Simulation summary

| Crystal | System | Functional | Remark | Electron-impact TICS at 70 eV [Å²] | Electron-impact TICS at 100 eV [Å²] | Electron-impact TICS at 200 eV [Å²] | Electron-impact TICS at 500 eV [Å²] | Electron-impact TICS at 1000 eV [Å²] |
|---|---|---|---|---|---|---|---|---|
| gaseous CH2F | name: fluoromethyl radical | binary-encounter-Bethe (BEB) theory on Hartree-Fock orbitals with an ωB97M-V threshold | not checked against measurements | 3.38 | 3.50 | 3.04 | 1.92 | 1.20 |
| gaseous AsBr | name: arsenic monobromide | binary-encounter-Bethe (BEB) theory on Hartree-Fock orbitals with an ωB97M-V threshold | not checked against measurements | 8.14 | 7.46 | 5.43 | 2.98 | 1.76 |
| gaseous SnMe3(NCO) | name: (isocyanato)trimethyltin | binary-encounter-Bethe (BEB) theory on Hartree-Fock orbitals with an ωB97M-V threshold | not checked against measurements | 16.1 | 15.8 | 12.6 | 7.45 | 4.53 |
| gaseous TeO | name: tellurium monoxide | binary-encounter-Bethe (BEB) theory on Hartree-Fock orbitals with an ωB97M-V threshold | not checked against measurements | 6.08 | 5.80 | 4.50 | 2.60 | 1.57 |
| gaseous ZnH(SiH3) | name: hydrido(silyl)zinc | binary-encounter-Bethe (BEB) theory on Hartree-Fock orbitals with an ωB97M-V threshold | not checked against measurements | 7.91 | 7.47 | 5.86 | 3.58 | 2.25 |
| gaseous Ru(allyl)I | name: (allyl)iodoruthenium | binary-encounter-Bethe (BEB) theory on Hartree-Fock orbitals with an ωB97M-V threshold | not checked against measurements; Hartree-Fock's electronic state may differ from DFT's | 17.5 | 16.7 | 13.0 | 7.53 | 4.55 |
| gaseous PI2 | name: phosphorus diiodide | binary-encounter-Bethe (BEB) theory on Hartree-Fock orbitals with an ωB97M-V threshold | not checked against measurements | 13.7 | 12.4 | 8.95 | 4.87 | 2.86 |
| gaseous pyrrolidine | - | binary-encounter-Bethe (BEB) theory on Hartree-Fock orbitals with an ωB97M-V threshold | not checked against measurements | 12.4 | 12.1 | 9.72 | 5.72 | 3.47 |
| gaseous SiHClI2 | name: chlorodiiodosilane | binary-encounter-Bethe (BEB) theory on Hartree-Fock orbitals with an ωB97M-V threshold | not checked against measurements | 16.0 | 14.8 | 10.9 | 6.00 | 3.55 |
| gaseous PHBr | name: bromohydridophosphorus | binary-encounter-Bethe (BEB) theory on Hartree-Fock orbitals with an ωB97M-V threshold | not checked against measurements | 7.99 | 7.41 | 5.47 | 3.03 | 1.79 |
| gaseous NMe3 | name: trimethylamine | binary-encounter-Bethe (BEB) theory on Hartree-Fock orbitals with an ωB97M-V threshold | not checked against measurements | 10.8 | 10.6 | 8.42 | 4.95 | 3.00 |
| gaseous Al(OH) | name: hydroxoaluminium | binary-encounter-Bethe (BEB) theory on Hartree-Fock orbitals with an ωB97M-V threshold | not checked against measurements | 5.07 | 4.77 | 3.66 | 2.12 | 1.28 |
| gaseous FeI(CO) | name: carbonyliodoiron | binary-encounter-Bethe (BEB) theory on Hartree-Fock orbitals with an ωB97M-V threshold | not checked against measurements; Hartree-Fock's electronic state may differ from DFT's | 10.6 | 10.2 | 8.16 | 4.94 | 3.06 |
| gaseous CFCl2 | name: dichlorofluoromethyl radical | binary-encounter-Bethe (BEB) theory on Hartree-Fock orbitals with an ωB97M-V threshold | not checked against measurements | 8.19 | 8.17 | 6.70 | 4.04 | 2.47 |
| gaseous SnMe3Cl | name: chlorotrimethyltin | binary-encounter-Bethe (BEB) theory on Hartree-Fock orbitals with an ωB97M-V threshold | not checked against measurements | 16.0 | 15.3 | 11.7 | 6.69 | 4.00 |
| gaseous TiI3 | name: titanium triiodide | binary-encounter-Bethe (BEB) theory on Hartree-Fock orbitals with an ωB97M-V threshold | not checked against measurements; its ionization threshold is unsure; Hartree-Fock's electronic state may differ from DFT's | 17.9 | 16.5 | 12.1 | 6.74 | 4.00 |
| gaseous FeH2(CO)2 | name: dicarbonyldihydridoiron | binary-encounter-Bethe (BEB) theory on Hartree-Fock orbitals with an ωB97M-V threshold | not checked against measurements; Hartree-Fock's electronic state may differ from DFT's | 8.83 | 9.00 | 7.79 | 4.99 | 3.16 |
| gaseous AlMe2(OSiMe3) | name: dimethyl(trimethylsiloxo)aluminium | binary-encounter-Bethe (BEB) theory on Hartree-Fock orbitals with an ωB97M-V threshold | not checked against measurements | 21.7 | 21.0 | 16.5 | 9.59 | 5.79 |
| gaseous InHCl | name: chlorohydridoindium | binary-encounter-Bethe (BEB) theory on Hartree-Fock orbitals with an ωB97M-V threshold | not checked against measurements | 7.85 | 7.53 | 5.98 | 3.59 | 2.21 |
| gaseous MgEt(OH) | name: ethyl(hydroxo)magnesium | binary-encounter-Bethe (BEB) theory on Hartree-Fock orbitals with an ωB97M-V threshold | not checked against measurements | 10.4 | 10.0 | 7.87 | 4.59 | 2.78 |
| gaseous SiMe3(iPr) | name: isopropyltrimethylsilane | binary-encounter-Bethe (BEB) theory on Hartree-Fock orbitals with an ωB97M-V threshold | not checked against measurements | 20.1 | 19.4 | 15.2 | 8.78 | 5.29 |
| gaseous P(SH)3 | name: tris(sulfanyl)phosphine | binary-encounter-Bethe (BEB) theory on Hartree-Fock orbitals with an ωB97M-V threshold | not checked against measurements | 15.1 | 14.1 | 10.5 | 5.84 | 3.46 |
| gaseous TiF2(OH) | name: difluoro(hydroxo)titanium | binary-encounter-Bethe (BEB) theory on Hartree-Fock orbitals with an ωB97M-V threshold | not checked against measurements; Hartree-Fock's electronic state may differ from DFT's | 6.18 | 6.61 | 6.05 | 3.99 | 2.54 |
| gaseous AlH(CF3) | name: hydrido(trifluoromethyl)aluminium | binary-encounter-Bethe (BEB) theory on Hartree-Fock orbitals with an ωB97M-V threshold | not checked against measurements | 7.24 | 7.41 | 6.40 | 4.06 | 2.55 |
| gaseous ZnHI | name: hydridoiodozinc | binary-encounter-Bethe (BEB) theory on Hartree-Fock orbitals with an ωB97M-V threshold | not checked against measurements | 8.60 | 8.01 | 6.17 | 3.72 | 2.33 |
| gaseous InO | name: indium monoxide | binary-encounter-Bethe (BEB) theory on Hartree-Fock orbitals with an ωB97M-V threshold | not checked against measurements | 5.48 | 5.48 | 4.66 | 2.97 | 1.87 |
| gaseous Li(OH) | name: hydroxolithium | binary-encounter-Bethe (BEB) theory on Hartree-Fock orbitals with an ωB97M-V threshold | not checked against measurements | 4.37 | 4.26 | 3.43 | 2.05 | 1.25 |
| gaseous MgEt2 | name: diethylmagnesium | binary-encounter-Bethe (BEB) theory on Hartree-Fock orbitals with an ωB97M-V threshold | not checked against measurements | 15.0 | 14.3 | 10.9 | 6.22 | 3.72 |
| gaseous SnMe(NH2)3 | name: triamido(methyl)tin | binary-encounter-Bethe (BEB) theory on Hartree-Fock orbitals with an ωB97M-V threshold | not checked against measurements | 14.2 | 13.9 | 11.0 | 6.42 | 3.88 |
| gaseous SbS2 | name: antimony disulfide | binary-encounter-Bethe (BEB) theory on Hartree-Fock orbitals with an ωB97M-V threshold | not checked against measurements; its ionization threshold is unsure | 11.5 | 10.6 | 7.69 | 4.22 | 2.49 |
| gaseous NEtMe2 | name: ethyldimethylamine | binary-encounter-Bethe (BEB) theory on Hartree-Fock orbitals with an ωB97M-V threshold | not checked against measurements | 13.3 | 13.0 | 10.4 | 6.10 | 3.70 |
| gaseous LaH2(OH) | name: dihydrido(hydroxo)lanthanum | binary-encounter-Bethe (BEB) theory on Hartree-Fock orbitals with an ωB97M-V threshold | not checked against measurements; Hartree-Fock's electronic state may differ from DFT's | 8.74 | 8.29 | 6.41 | 3.71 | 2.24 |